DFT results

crystal, symmetry, case, experiment, functional, remark, result
In₂BAlN₄, Cm, -, -, DFT-PBE, -, mean bond length between the B site and its 4 nearest neighbours 1.725 Å
GeSiO4, I-4, -2% uniaxial strain along [100], -, DFT-PBEsol, doubtful, hole effective mass mh* harmonically averaged over directions 6.404 mₑ
NaS, P6₃/mmc, -, "Na2S2 (P-62m): formation enthalpy -412.1 kJ/mol, or -1.068 eV/atom", PET-MAD-S 1.6 (machine-learned potential), -, ΔEf -0.37 eV atom⁻¹
ordered W₀.₅Mo₀.₅O₃, Fm-3m, +1% uniaxial strain along [111], -, DFT-PBE, -, atomic volume 14.0 Å^3/atom
CuZr, Cm, -, "CuZr (amorphous, metallic glass): density 7.33 g/cm³", DFT-PBEsol, -, a 6.409 Å; b-axis length 8.163 Å; unit cell dimension c 5.354 Å; D_calc 7.606 g/cm^3; average distance from each atom to its closest neighbor 2.616 Å; interaxial angle β in the conventional cell 105.2 °
HfTaSiO₆, Imm2, -, -, SevenNet-0 (machine-learned potential), -, softest optical mode frequency at q = 0 (negative if unstable) -380.0 cm⁻¹
Ti₂NbTa₂C₅, R3m, -, -, DFT (LDA), -, average DOS within approximately ±0.2 eV of the Fermi level 0.304 states/eV per atom
Mg₂BiCl, R3m, -, -, DFT-PBEsol, -, ΔEf -0.58 eV atom⁻¹